Calculated properties

the reaction Ni(CH3CH(CH2)NC(CH3)NCH(CH3)CH3)* → Ni* + CH3CH(CH2)NC(CH3)NCH(CH3)CH3* on Ni/Si-terminated NiSi(010) (axes b < a < c) was studied in optB88-vdW//rev-vdW-DF2 (remark: this method puts whole depositions too far uphill), where its reaction energy with each species adsorbed separately equals -0.03 eV.

Within rev-vdW-DF2, the reaction Al(C2H5)3* → Al(C2H5)2* + C2H5* on Al/Cu-terminated θ-CuAl2(101) (remark: this method puts whole depositions too far uphill) is found to have a reaction energy with each species adsorbed separately of -0.30 eV.

H* + SiF* → Si* + HF* on Pt(111) was studied in r2SCAN+rVV10//rev-vdW-DF2 (remark: not checked against measurements), where its reaction energy with each species adsorbed separately equals 2.29 eV.

Within rev-vdW-DF2//r2SCAN+rVV10, the reaction CH3* + H* → CH4(g) (recombinative desorption) at the two atoms of one dimer (Ge-CH3 and Sn-H) on 2×1-reconstructed Ge(001), otherwise Cl-terminated (2.56 nm² cell) (remark: not checked against measurements; the surface rearranged as it relaxed) is found to have a ΔE_rxn (separated products) of 0.30 eV, a reaction energy ΔE before by-product desorption, products adsorbed of 0.07 eV and a product desorption energy of 0.23 eV.

The reaction Si-CH3 + H2S → Si-SH + CH4 of one molecule with one Si-CH3 bond in Si22C22O33H66 supercell representing low-k OSG (SiCOH) with one terminal methyl per Si (at one 1.85 Å bond picked for a low product, with the attacked Si bonded to 2 O and 2 C, and the leaving C to 3 H and 1 Si at angles of 111°, 111° and 112° to the bond) was studied in PBE0-D3(BJ) on r2SCAN+rVV10 geometries (remark: the same calculation in r2SCAN+rVV10 missed its lab check on reaction energies; the glass is a bond-switching model), where its final-state energy relative to the free reactant molecule and pristine glass (by-product in the gas phase, negative if exoergic) equals -0.80 eV.

Within r2SCAN+rVV10//rev-vdW-DF2, the reaction CH* → C* + H* on Ir(111) precovered with 3.9 N per nm² (1.03 nm² cell) (remark: not checked against measurements) is found to have a reaction energy with each species adsorbed separately of 0.66 eV.

The etch step Cl(g) → Cl (on the site's own Ge), with none of the surface's bonds parted, though Ge-Ge is stretched to 3.0 Å (the first reaction of Cl• near the Ge-Si dimer bond of (*Ge)2(*SiCl)GeCl) on Si0.5Ge0.5(100)-(2×1) with its dimer atoms each bearing one Cl (at a site where one Ge atom starts bonded to Cl at 2.16, Ge at 2.44, Ge at 2.45, Si at 2.47 Å, 1.22 nm² cell) was studied in RPBE//r2SCAN+rVV10 (remark: not checked against measurements; a structure isn't fully relaxed; its electronic state is in doubt; one random arrangement of the alloy; without the halogen atom's spin-orbit coupling), where its energy change from the separated reactants to the product equals -0.86 eV.

the decomposition of adsorbed Al(acac)(CH3)2 to adsorbed Al(CH3)2 and an adsorbed acetylacetonate ligand on the Al/Ru-terminated (110) surface of RuAl (acac: acetylacetonate) was studied in RPBE//rev-vdW-DF2 (remark: this method puts whole depositions too far uphill), where its reaction energy with each species adsorbed separately equals 0.40 eV.

Within r2SCAN+rVV10, the reaction Y-O + HCl → Y-Cl + H-O of one molecule with one Y-O bond in non-crystalline Y2O3 (at one 2.22 Å bond picked as typical, with the attacked Y bonded to 6 O, and the leaving O to 4 Y at angles of 104°, 106° and 135° to the bond) (remark: this method missed its lab check on reaction energies; a learned potential made the glass; other bonds change too; the search is unsure in glasses with a metal; the molecule falls apart with no barrier; the attacked bond doesn't fully break; counted from a lower form of the glass) is found to have an energy of reaction from the separated gas molecule and glass, negative when energetically favored of -0.54 eV.

Within rev-vdW-DF2, the decomposition of chemisorbed or physisorbed CH3CHC to surface-bound CH2CHC and H on Si/Ti-terminated Ti5Si3(0001) (remark: not checked against measurements; the program warned about an electronic state) is found to have a reaction energy with each species adsorbed separately of -0.97 eV.

The etch step *ReO2 + *O → ReO3(g) (the Re is an adatom, and takes O from the terrace) on Re(0001) with 3.8 O per nm² on its terrace (1.05 nm² cell) was studied in RPBE//r2SCAN+rVV10 (remark: not checked against measurements; the open-shell product is less sure), where its reaction energy including product desorption equals 3.52 eV, its E_des of the gaseous product equals 3.08 eV and its desorption energy of the gaseous product from its lowest adsorbed form found equals 3.08 eV.

Within r2SCAN+rVV10//rev-vdW-DF2, the decomposition of surface-bound C2H5 to surface-bound CH3CH and hydrogen adatom on Rh(100) (remark: not checked against measurements) is found to have a reaction energy with each species adsorbed separately of -0.42 eV.

Within r2SCAN+rVV10//rev-vdW-DF2, the surface reaction cyclo[CH(SiI2)CHCHCHCH]* → cyclo[CH(SiI)CHCHCHCH]* + I* over the Si-terminated (021) facet of C49-phase TiSi2 (axes a < c < b) (remark: not checked against measurements) is found to have a reaction energy with each species adsorbed separately of -1.20 eV.

Within RPBE//rev-vdW-DF2, adsorbed CNH2 → adsorbed CNH + adsorbed H on η2-CuAl(001) with Al/Cu termination, lattice axes labelled so that b < c < a (remark: not checked against measurements) is found to have a reaction energy with each species adsorbed separately of 0.07 eV.

The ligand transfer F* + SiCl(CH3)3 → Cl* + SiF(CH3)3, which hands Cl to a top Hf atom (originally bonded to 5 F and 3 O) on fluorinated (-111)-oriented slab of monoclinic HfO2 with 18.3 × 10¹⁴ fluorine atoms per cm² (1.31 nm² cell) was studied in ωB97M-V//r2SCAN+rVV10 (remark: not checked against measurements; a surface atom is also pulled from its site; the product has a lower form; the starting site has a lower form; the surface is metastable, as it has a lower form), where its overall reaction energy, separated reactants to separated products equals 0.77 eV and its E_des of the gaseous product equals 0.61 eV.

Within r2SCAN on r2SCAN+rVV10 geometries, the reaction W-O + H2O → W-OH + H-O of one molecule with one W-O bond in non-crystalline WO3 (at one 1.83 Å bond picked as typical, with the attacked W bonded to 6 O, and the leaving O to 2 W at an angle of 112° to the bond) (remark: the same calculation in r2SCAN+rVV10 missed its lab check on reaction energies; a learned potential made the glass; its cells are open ones, with large voids; the search is unsure in glasses with a metal; the attacked bond doesn't fully break) is found to have an energy of reaction from the separated gas molecule and glass, negative when energetically favored of 0.08 eV.

dissociation of surface-bound cyclo[CCHCHCHCHCH] into cyclo[CCCHCHCHCH]* and H* on Mo5Si3(110) terminated by Si was studied in RPBE//rev-vdW-DF2 (remark: not checked against measurements), where its reaction energy with each species adsorbed separately equals -0.46 eV.

the reaction H2O* + I* → HI* + OH* on Al-terminated NiAl(100) was studied in optB88-vdW//rev-vdW-DF2 (remark: not checked against measurements), where its reaction energy with each species adsorbed separately equals 0.80 eV.

The ligand transfer F* + SiCl2(CH3)2 → Cl* + SiFCl(CH3)2, which hands Cl to a top Li atom (originally bonded to 5 F) on LiF(100) slab (1.18 nm² cell) was studied in rev-vdW-DF2//r2SCAN+rVV10 (remark: not checked against measurements; the product has a lower form), where its overall reaction energy, separated reactants to separated products equals 1.39 eV and its E_des of the gaseous product equals 0.93 eV.

Within rev-vdW-DF2, the reaction Zr(N(CH3)2)3(Cp)* → Zr(cyclo[CCHCHCHCH])(N(CH3)2)3* + H* on Al-terminated D023-ZrAl3(110) (remark: this method puts whole depositions too far uphill) is found to have a reaction energy with each species adsorbed separately of -0.50 eV.

Within optB88-vdW//rev-vdW-DF2, the reaction Si3H8* → SiH3SiH2SiH2* + H* on Si-terminated IrSi(011) (axes b < a < c) precovered with 2.5 CH2CHCH2 per nm² (1.57 nm² cell) (remark: not checked against measurements; it may split as it lands; the layer rearranges into a higher form than its reference, and a lower one may exist; an adsorbate has partly split; an adsorbed state may be short-lived) is found to have a reaction energy with each species adsorbed separately of -1.19 eV.

The reaction Zn-O + HCl → Zn-Cl + H-O of one molecule with one Zn-O bond in non-crystalline InGaZnO4 (at one 1.97 Å bond picked for a low product, with the attacked Zn bonded to 4 O, and the leaving O to 2 Zn and 2 In at angles of 84°, 113° and 166° to the bond) was studied in r2SCAN+rVV10 (remark: this method missed its lab check on reaction energies; a learned potential made the glass; other bonds change too; the search is unsure in glasses with a metal; the molecule falls apart with no barrier; the attacked bond doesn't fully break), where its energy of reaction from the separated gas molecule and glass, negative when energetically favored equals -1.14 eV.

Within PBE0-D3(BJ) on r2SCAN+rVV10 geometries, the reaction La-O + NH3 → La-NH2 + H-O of one molecule with one La-O bond in non-crystalline La2Hf2O7 (at one 2.41 Å bond picked for a low transition state and for a low product, with the attacked La bonded to 6 O, and the leaving O to 1 Hf and 2 La at angles of 86° and 117° to the bond) (remark: the same calculation in r2SCAN+rVV10 missed its lab check on reaction energies; a learned potential made the glass; other bonds change too; the search is unsure in glasses with a metal; the energy may include a settling of the glass) is found to have an energy of reaction from the separated gas molecule and glass, negative when energetically favored of -0.28 eV.

Within optB88-vdW//rev-vdW-DF2, the reaction Al(N(CH3)2)Cl2* → Al(N(CH3)2)Cl* + Cl* on Al-terminated Ni2Al3(10-11) (remark: this method puts whole depositions too far uphill) is found to have a reaction energy with each species adsorbed separately of 0.10 eV.

Within r2SCAN+rVV10, the reaction Si-Si + NH3 → Si-NH2 + H-Si of one molecule with one Si-Si bond in SiOₓ (amorphous, x = 1.75, cell formula Si40O70) (at one 2.31 Å bond picked as typical, with the attacked Si bonded to 3 O and 1 Si, and the leaving Si to 3 O and 1 Si at angles of 104°, 112° and 113° to the bond) (remark: this method missed its lab check on reaction energies; the glass is a bond-switching model) is found to have an energy of reaction from the separated gas molecule and glass, negative when energetically favored of 0.42 eV.

Within RPBE//rev-vdW-DF2, the reaction N2H4* → 2 NH2* on Ru(10-15) precovered with 1.2 dmpd per nm² (1.69 nm² cell, dmpd: 2,4-dimethylpentadienyl) (remark: not checked against measurements) is found to have a reaction energy with each species adsorbed separately of -2.52 eV.

AlH(CH3)2* → AlH(CH3)* + CH3* on CH2CHCH2-precovered (3.3 nm⁻²) Al/Co-terminated CoAl(110) (0.91 nm² cell) was studied in optB88-vdW//rev-vdW-DF2 (remark: this method puts whole depositions too far uphill), where its reaction energy with each species adsorbed separately equals -0.62 eV.

Within RPBE//r2SCAN+rVV10, the etch step (*Ge)2GeF2 + Br(g) → (*Ge)GeBrF2 + *Ge• (Br• breaking the Ge-Ge back bond; once the site has reacted with 1 F2) on Ge(111):F with one F per top Ge (1.25 nm² cell) (remark: not checked against measurements; an adsorbed atom starts beneath the surface; its electronic state is in doubt; without the halogen atom's spin-orbit coupling) is found to have an energy change from the separated reactants to the product of -1.29 eV.

Within r2SCAN on r2SCAN+rVV10 geometries, the reaction Si-O + H2 → Si-H + H-O of one molecule with one Si-O bond in amorphous Al2SiO5 (at one 1.57 Å bond picked for a low transition state, with the attacked Si bonded to 4 O, and the leaving O to 1 Si and 1 Al at an angle of 121° to the bond) (remark: the same calculation in r2SCAN+rVV10 missed its lab check on reaction energies; a learned potential made the glass; the search is unsure in glasses with a metal; the attacked bond doesn't fully break) is found to have an energy of reaction from the separated gas molecule and glass, negative when energetically favored of 1.06 eV.

Within r2SCAN+rVV10, the etch step *NbOF + *F → NbOF2(g) (the Nb is an adatom, and takes F from the terrace) on Nb(110) whose terrace holds 7.3 F atoms per nm² (1.23 nm² cell) (remark: not checked against measurements) is found to have an E_rxn to the adsorbed product state of 0.37 eV.

The reaction SiCl3* → SiCl2* + Cl* (further dissociation; following Si2Cl6 → SiCl3* + SiCl3*; the grafted Si is bonded to no atom of the surface; SiCl3 = trichlorosilyl) on unpassivated TiN(100) surface (1.16 nm² cell) was studied in rev-vdW-DF2//r2SCAN+rVV10 (remark: not checked against measurements; its electronic state is in doubt), where its E_rxn equals 0.08 eV.

Within rev-vdW-DF2, the reaction MoBr* → Mo* + Br* on Mo/Si-terminated tetragonal MoSi2(110) (remark: this method puts whole depositions too far uphill) is found to have a reaction energy with each species adsorbed separately of 0.62 eV.